We ran rev-vdW-DF2 on the reaction Mo((CH3)3CN)2(N(CH3)2)2* → Mo(CH3C(CH2)(CH3)N)((CH3)3CN)(N(CH3)2)2* + H* on Mo(321) precovered with 5.4 CH3 per nm² (1.67 nm² cell) (remark: this method missed its lab check on clean surfaces' barriers; the layer rearranges into a higher form than its reference, and a lower one may exist; the search may have missed a lower arrangement of the layer) and found that its E_TS − E(gas-phase reactant) is -1.20 eV and its transition-state energy relative to that on the clean surface, both referenced to the gas phase is 2.88 eV.
When an O atom (bonded to 2 In and 2 Ga at 1.85 to 2.28 Å) in amorphous In-Ga-Zn-O (In:Ga:Zn = 3:1:1) (defect-free, melt-quenched sample 5) is calculated with HSE06 on r²SCAN geometries (remark: such values missed their lab check; a learned potential made the glass), the C_Q(¹⁷O) is 2.32 MHz.
We ran LAK on r²SCAN geometries on an O atom (bonded to 2 In and 1 Ga; 3.77 Å from the defect) at an O vacancy (charge 0; the missing O was bonded to 2 In and 1 Ga; nearest metals In at 1.8 Å, Ga at 1.8 Å, In at 2.5 Å, Ga at 3.6 Å and Ga at 3.6 Å) in amorphous ternary oxide containing indium and gallium in a mole ratio of 1 to 2 (remark: such values missed their lab check; a learned potential made the glass) and found that its C_Q(¹⁷O) is 3.93 MHz.
We ran r²SCAN on interstitial I in Ni3Si (space group Pm-3m) (another low site, I takes a site of Si and pushes that atom out, I next to 12 Ni, host Si/Ni displaced off the lattice sites, 0.02 Å from the nearest ideal Si site) (remark: rough, from a coarse k-mesh) and found that its defect relaxation volume is 32.1 Å^3.
When Be migration by the vacancy mechanism in ScAl (space group Pm-3m) (on Al's site, paired with a vacancy of Al, rich limits set by the pure elements or spontaneous vacancies, ignoring other compounds) is calculated with PBEsol on r²SCAN geometries (remark: the same calculation in r2SCAN missed its lab check; the whole cell distorts, so it may depend on the cell's size; an upper bound; diffusion in real samples may be far faster), the Q with thermal equilibrium vacancies (Sc-rich limit) is 3.23 eV and the Q with thermal equilibrium vacancies (Al-rich limit) is 4.16 eV.
When SiH2I2* → SiHI2* + H* on the Si-terminated NiSi2(111) surface with 7.8 CO/nm² preadsorbed (slab area 1.15 × 10⁻¹⁴ cm² per cell) is calculated with optB88-vdW//rev-vdW-DF2 (remark: the same calculation in rev-vdW-DF2 missed its lab check on clean surfaces' barriers; the layer has a lower arrangement that the search missed; the surface itself rearranges; counts from the reactant's rearranged layer; the top may be too high, as its layer is in a higher form than the reactant's; the layer is metastable; it binds differently on the clean surface), the transition-state energy relative to that on the clean surface, both referenced to the gas phase is 0.36 eV.
When CuAl2 (space group #140) (C16-type, sheared along [001] on the (110) plane, remaining stresses relaxed to zero) is calculated with GGA-PBEsol (remark: past the first instability in r2SCAN), the shear force per unit deformed area at 38.5% shear strain is 9.30 GPa and the shear force per unit deformed area at 42% shear strain is 8.88 GPa.
When tetragonal (P42/nmc) ZrO2 with La on 12.5% of the cation sites and Mo on 6.25% of the cation sites (stress-free, one quasi-random Zr26La4Mo2O64 cell) is calculated with HSE (remark: not checked against measurements; the tetragonal cell is distorted, and is tetragonal only on average), the calculated electronic band gap (counting any defect levels) is 3.9 eV.
When CH3NCH2 adsorbed on Si-terminated NbSi2(10-12) precovered with 13.7 Si per nm² (1.53 nm² cell) is calculated with rev-vdW-DF2 (remark: the surface itself rearranges; the layer rearranges into a lower form than its reference), the nearest-neighbour C_ads–Si_surf distance is 1.91 Å, the nearest-neighbour N_ads–Si_surf distance is 1.75 Å, the r_max(C–H), adsorbate-internal bonds is 1.11 Å and the intra-adsorbate C–N bond length is 1.46 Å.
When the (Ge(Al) + Ge(Al)) complex in wurtzite AlN (space group #186) (charge +1, spin 1/2, about Cs symmetry, nucleus: Al with 4 N at 1.87 to 1.89 Å, 3.17 Å from the atom with the most spin, mean of 2 alike) is calculated with HSE (remark: this charge is never the stable one; the isotropic part lacks core polarization), the isotropic ²⁷Al HFCC is -8.99 MHz and the axial part b of the aluminum-27 hyperfine interaction (A∥ = A_iso + 2b) is -0.36 MHz.
When Cr on Ga's site in zinc-blende GaAs (space group F-43m) (neutral, 3 unpaired electrons, 1e20 defects/cm³) is calculated with PBEsol (partly with r²SCAN force constants) + T-matrix and Boltzmann transport (remark: the same calculation in r2SCAN missed its lab check; leaves out scattering by the defect's spin or reorientation; rough, as its electronic state depends on the k-points), the lattice thermal conductivity (T = 300 K, boundary mean free path Λ_b = 20 nm) is 4.85 W m-1 K-1, the lattice thermal conductivity (T = 300 K, boundary mean free path Λ_b = 100 nm) is 8.49 W m-1 K-1 and the lattice thermal conductivity (T = 300 K, boundary mean free path Λ_b = 1000 nm) is 11.7 W m-1 K-1.
When a Br(N) center in YAl3N4 (space group #8) (ordered compound, not a random alloy, Wyckoff site 2a, 4 × Al at d_avg = 2.02 Å) is calculated with r²SCAN with HSE06 band edges (remark: a further charge may be stable; a lower state may be missing), the most positive stable charge is 2 e and the lowest thermodynamically stable charge state is 1 e.
When a Ga vacancy with added 3 H near the interface of Si3N4 on the polar faces of Al0.25Ga0.75N (cation-polar (0001) Al0.25Ga0.75N/Si3N4 interface #1, site 3.2 Å into Al0.25Ga0.75N) is calculated with HSE (remark: one site in one model; this method missed its lab check), the isotropic HFCC (14N) of the atom with the largest spin population, charge state +1 is 29.8 MHz.
When a primary N recoil in Si2N2O (sinoite phase, lattice parameters c < b < a, knock-on atom bound to 3 Si, supercell of 200 atoms at 0 K, launched roughly 3° off the stretching direction of one of its bonds, 60° from head-on toward a bonded neighbour, 14° from the c axis, N atom 2.5 Å ahead and 1.1 Å off the launch line) is calculated with r²SCAN molecular dynamics (remark: this method missed its lab check in oxides; from the kinematics of one head-on collision with a free atom), the minimum xenon ion kinetic energy to reach the recoil threshold for any stable defect is 43.1 eV and the minimum incident electron energy to transfer the threshold displacement energy (any surviving defect) is 88.1 keV.
When an Os(Ti) center in rutile TiO2 (total spin moment of 2 μB in the 0 charge state and 1 μB in the -1 charge state) is calculated with DD-r²SCAN (remark: depends on the cell's size; the host also self-traps holes; such values missed their lab check), the FWHM at 0 K of the luminescence from hole capture by a centre of charge -1 is 0.43 eV.
When the reaction SiH4(g) + H* → SiH3* + H2(g) (exchange with a surface group; the molecule's Si atom gives one of its own H atoms to the leaving group, and takes the surface's) at a surface N adatom on H-terminated InN(0001)-(2×2) with N adatoms (slab model with a 1.30 nm² lateral cell) is calculated with transition-state theory on HSE06-D3(BJ)//r²SCAN+rVV10 (remark: not checked against measurements; a higher saddle may lie on the way), the base-10 logarithm of the per-site rate (s⁻¹, per free site) of barrier crossing from the gas at 1 Torr and 400 °C is -8.1, the base-10 logarithm of the per-site rate (s⁻¹, per free site) of barrier crossing from the gas at 1 Torr and 550 °C is -5.2, the base-10 logarithm of the per-site rate (s⁻¹, per free site) of barrier crossing from the gas at 1 Torr and 700 °C is -3.2, the log10(k/s⁻¹) from an intermediate at 400 °C is -11.7, the log10(k/s⁻¹) from an intermediate at 550 °C is -6.7 and the log10(k/s⁻¹) from an intermediate at 700 °C is -3.3.
When an O atom (of a hydroxyl; neighbours In at 2.12 Å (which has 6 O), In at 2.14 Å (6 O); H at 0.978 Å; 0.98 Å from the defect) at interstitial H (charge +1; as a hydroxyl; nearest metals Zn at 2.3 Å, In at 2.5 Å, In at 2.6 Å, In at 2.8 Å and In at 2.9 Å) in amorphous ternary oxide containing indium and zinc in a mole ratio of 1 to 2 is calculated with r²SCAN ΔSCF (remark: a learned potential made the glass; without the cell's charged background, about 0.2 eV higher per unit of positive charge), the O 1s core-level binding energy shift relative to the O average in the defect-free film is 0.93 eV.
We ran PBE0-D3(BJ)/SMD//B3LYP-D4 on aqueous-phase HF2⁻ attack cleaving the Ta–N linkage of the TaO(OH)2-NHTaO(OH)2 cluster representing an oxidized tantalum nitride surface (extra explicit waters: 3, etchant: 1 M, path: new group binds to the metal first) (remark: this method missed its lab check; the change with temperature is unreliable; the metal has fewer neighbors than in many solids, so may react far more easily than its film; the metal may hold too few waters; ωB97M-V's barriers on metals are below measured ones; forms with a further bridge, which can be much lower, were left out) and found that its log10 of the Eyring rate constant per bond (s⁻¹) at 80 °C and 1 M etchant is 6.5.
When the (F(N) + Ca(Ga)) complex in wurtzite GaN (charge state -1) is calculated with r²SCAN, the Bader charge of one Ga atom 2.2 Å from the defect center is 1.39 e, the Bader charge of one Ga atom 2.5 Å from the defect center (lower value of the 2 types at that distance) is 0.82 e, the Bader charge of one Ga atom 2.5 Å from the defect center (higher value of the 2 types at that distance) is 1.66 e, the Bader charge of one N atom 2.6 Å from the defect center is -1.65 e, the Bader charge of one N atom 2.9 Å from the defect center is -1.62 e and the Bader charge of one N atom 3.0 Å from the defect center (lower value of the 2 types at that distance) is -1.67 e.
When the reaction SiH3Cl* → SiH3* + Cl* on Ni-terminated δ-Ni2Si(100) (axes b < a < c) precovered with 5.7 Cl per nm² (slab area 1.05 × 10⁻¹⁴ cm² per cell) is calculated with RPBE//rev-vdW-DF2 (remark: the barrier may be too high, as the path starts above the reactants' lowest state), the reverse reaction barrier with respect to separately adsorbed products is 0.40 eV, the E_TS − E(gas-phase reactant) is 0.10 eV and the transition-state energy relative to that on the clean surface, both referenced to the gas phase is 0.50 eV.
We ran r²SCAN on HSE06 geometries on the (Ga(Si) + Cl(C)) complex in 4H-SiC (4H polytype, charge -1, spin 1/2, on the hexagonal site of C and the hexagonal site of Si, about C1 symmetry, nucleus: C with 4 Si at 1.84 to 1.89 Å, 1.84 Å from the atom with the most spin) (remark: in a test radical the isotropic part was over 25% off the all-electron value) and found that its ¹³C isotropic hyperfine parameter a_iso is 26.4 MHz and its ¹³C anisotropic hyperfine parameter b (A∥ = a + 2b) is 3.02 MHz.
When an Al atom (bonded to 5 O at 1.81 to 2.11 Å; 2.0 Å from the defect's centre; 2.5 Å into the amorphous Al2O3 from the interface) at an O vacancy (charge 0; 1.9 Å into the amorphous Al2O3 from the interface) in a stack of a-Al2O3 on a-InGa3Zn2O8 is calculated with HSE06 ΔSCF (remark: atoms' shifts narrowly missed their lab check; one small model of the interface; the frozen core made Al's shifts 12% off in test molecules), the E_B − ⟨E_B⟩ for Al 2p (average taken inside the amorphous Al2O3 without the defect) is 0.79 eV.
When an In atom (bonded to 6 O; 2.81 Å from the defect) at interstitial H (charge -1; as H on metal; nearest metals In at 1.8 Å, In at 1.9 Å, In at 2.8 Å, Ga at 3.1 Å and In at 3.5 Å) in amorphous In-Ga-Zn-O (In:Ga:Zn = 5:1:6) is calculated with r²SCAN (remark: not checked against measurements; a learned potential made the glass; usually not the lowest form at this charge; includes a lasting rearrangement of the glass; without the cell's charged background, about 0.2 eV higher per unit of positive charge; with the core hole its sign may differ), the In 1s XPS binding energy shift (initial-state approximation) referenced to the mean of all In sites in the defect-free film is -0.26 eV and the initial-state In 1s core-level shift (CLS) from the same atom's binding energy in the pristine structure is -0.14 eV.
We ran DLPNO-CCSD(T)/CBS//B3LYP-D4 plus ωB97M-V/SMD solvation on aqueous-phase Si–H hydrolysis by H2O in the SiH(SiH3)(OH)-H cluster model of Si (3 additional explicit water molecules, pure water, associative mechanism) (remark: this method missed its lab check; the change with temperature is unreliable) and found that its per-bond log10 TST rate (rate in s⁻¹) in water alone at T = 80 °C is -5.5 and its per-bond log10 TST rate (rate in s⁻¹) in water alone at T = 160 °C is -3.7.
When hydrolytic cleavage of the silicon–germanium bond of the SiGe model compound Si(GeH3)2(OH)-GeH3 facilitated by aqueous H3PO4 (3 additional explicit water molecules, 1 M etchant, direct pathway without adduct formation) is calculated with PBE0-D3(BJ)/SMD//B3LYP-D4 (remark: this method missed its lab check; the change with temperature is unreliable; ωB97M-V's barriers for Ge and SiGe are far above those from measured etch rates), the log10 of the Eyring rate constant per bond (s⁻¹) at 80 °C and 1 M etchant is -3.2 and the log10 of the Eyring rate constant per bond (s⁻¹) at 160 °C and 1 M etchant is -2.4.
We ran DD-r²SCAN on a Fe(Y) center in bixbyite Y2O3 (Y site, CN = 6 (O), d_avg = 2.28 Å, M = 4 μB (q = -1), 3 μB (q = -2), metastable at q = -1) (remark: a lower electronic state was found; a real capture probably passes through an excited state; such barriers missed their lab check, and real ones can be far lower) and found that its height of the crossing point above the initial-state minimum in the configuration coordinate diagram, electron capture at q = -1 is 0.08 eV and its Marcus-theory energy barrier to electron capture, initial charge -1 is 0.07 eV.
We ran optB86b-vdW on an antiparallel bilayer of CdI2-type ZnBr2 on ZrSe2 in AbC CbA stacking (atomic planes listed from the bottom, A/B/C for anions, layers strained to share one in-plane unit cell) (remark: not checked against measurements; sensitive to the choice of valence shells) and found that its stacking energy ΔE_stack relative to the AbC AcB registry is 68.25 meV per unit cell and its perpendicular distance between facing atomic planes of neighbouring layers is 3.713 Å.
When layered hexagonal AlN co-doped with 4.17 cat% Ca and 4.17 cat% Sn, held flat (stress-free, Al44Ca2Sn2N48 SQS supercell, one configuration) is calculated with r²SCAN+rVV10, the cell volume normalised by the number of cation sites is 20.27 Å^3 and the c/a is 1.264.
When the reaction Rh(EtCp)(CO)2* → Rh(CO)2* + (EtCp)* on Rh(111) precovered with 5.7 NH per nm² (slab area 1.57 × 10⁻¹⁴ cm² per cell) is calculated with harmonic transition-state theory on rev-vdW-DF2 (remark: this method missed its lab check on clean surfaces' barriers; DFT didn't follow the whole path; may be too fast, as any rise to the separated fragments isn't counted), the log10(k_f/s⁻¹) at 200 °C is -2.4, the log10(k_f/s⁻¹) at 300 °C is 0.2, the log10(k_f/s⁻¹) at 400 °C is 2.1 and the log10 γ (reaction probability per gas-phase collision with the surface, no blocking by the layer, 300 °C) is 0.0.
We ran rev-vdW-DF2//r²SCAN+rVV10 on the reaction Cu(acac)2 → Cu(acac)* + acac* (dissociative adsorption) on bare Al(111) surface (slab model with a 1.10 nm² lateral cell) (remark: r2SCAN+rVV10 missed its lab check on barriers; a barrierless path may exist; a higher saddle may lie on the way; crowded by its periodic images; the saddle covers only a later part of the step; the saddle covers only part of the step) and found that its reverse barrier is 0.52 eV.
We ran HSE on an Ag(Mg) center in MgZnO2 (space group #26) (ordered phase of the alloy) and found that its shortest Ag–O separation, defect charge +1 is 2.09 Å, its off-centre displacement of the Ag atom at charge +1 is 0.15 Å, its shortest Ag–O separation, defect charge 0 is 2.08 Å, its off-centre displacement of the Ag atom at charge 0 is 0.27 Å, its shortest Ag–O separation, defect charge -1 is 2.28 Å and its off-centre displacement of the Ag atom at charge -1 is 0.19 Å.
When an ordered monolayer of the carboxylic acid C7HF5O2 (R-COOH → RCOO* + H*, R = pentafluorophenyl, H* on a surface anion) on bare α-Al2O3(0001) (3.41 molecules per nm², 2 per cell) is calculated with BEEF-vdW on rev-vdW-DF2 geometries (remark: not checked against measurements), the reaction energy per molecule relative to the uncoated surface and gas-phase molecules (negative = favorable) is -2.58 eV.